Simulation summary

The (100) surface of In5P3Sb2 in C2 (14.5 Å film) was studied in PET-OMAD-S (machine-learned potential), where its surface energy equals 0.71 J/m². Within r2SCAN+rVV10, Ga substituting for Si in a sheet of SiS2 (4.17% Ga) is found to have a net spin moment of the cell of 1 μB and a largest spin moment on one atom of 0.134 μB. The (010) face of HfTaNiSi2 in C2/m (3.8-Å-thick slab) was studied in PBEsol, where its density of states within about 0.2 eV of the Fermi level equals 0.594 states/eV per atom. Ba4SeSTe2 in Pmm2 was studied in PBEsol, where its hole mass (harmonic mean over directions) equals 0.447 m_e, its shear modulus (Hill average) equals 20.62 GPa, its Young's modulus (Hill average) equals 52.10 GPa, its highest zone-centre vibration of the computed cell equals 172.3 cm⁻¹, its energy of mixing from Ba2SeTe and Ba2STe in the Pmmn structure equals 2.654 meV/atom and its Poisson's ratio (Hill average) equals 0.264. TaW2Sn in Ama2 was studied in HSE06 (remark: doubtful: it includes the strain energy of another functional's geometry), where its energy of mixing from W3Sn and Ta3Sn in the Pm-3n structure equals -80.44 meV/atom. The (311) face of L12-ordered CrPt3 (5.8-Å-thick slab) was studied in PET-OMat-S (machine-learned potential), where its surface energy equals 2.10 J/m². Within PBEsol+D3, the (11-20) face of Lu2O2Se in P-3m1 (7.4-Å-thick slab) is found to have a theoretical band gap of 1.93 eV. Ti4Co7Ge6 in Im-3m was studied in r2SCAN+rVV10, where its density of states within about 0.4 eV of the Fermi level equals 0.729 states/eV per atom. A (10-11) surface slab of Ba4Au3 (thickness of about 9 Å, with substitution of the outermost Ba by Ca) was studied in PBEsol, where its density of states within about 0.2 eV of the Fermi level equals 0.952 states/eV per atom. Within r2SCAN, tin incorporated on the arsenic sublattice (Sn_As) in Sr2Ni2As2N in C2/m (1 of 8 replaced) is found to have a density of states within about 0.4 eV of the Fermi level of 0.565 states/eV per atom. The (100) face of In8Al in I4/mmm (10.1-Å-thick slab) was studied in PBEsol (remark: doubtful), where its density of states within about 0.2 eV of the Fermi level equals 0.482 states/eV per atom. Within PBEsol, the (11-20) face of RbNdO2 in R-3m (3.6-Å-thick slab) is found to have a magnetic moment of 0.75 μB per atom. Sc4NiIn3 in P4/mmm was studied in r2SCAN, where its density of states within about 0.4 eV of the Fermi level equals 0.531 states/eV per atom, its spin polarisation near the Fermi level equals 21.69 % and its largest spin moment on one atom equals 0.434 μB. Ag substituting for Ti in L12 TiAl3 in Pm-3m (1 in 8) was studied in HSE06 (remark: doubtful: it includes the strain energy of another functional's geometry), where its substitution energy equals 2.14 eV. Neutral helium at an interstitial site (He_i) in Sr2Pt4Si3 in C2 (supercell size: 36 atoms, reference: pure elements) was studied in HSE06 (remark: doubtful: it includes the strain energy of another functional's geometry), where its formation energy equals 1.08 eV. A neutral Li vacancy in LiCuAl2Se4 in I-4 (64-atom cell) was studied in r2SCAN+D3(BJ) (remark: doubtful: the moment doesn't fit the electron count, so bands are partly filled on this k-mesh), where its net spin moment of the cell equals 0.751 μB and its largest spin moment on one atom equals 0.081 μB.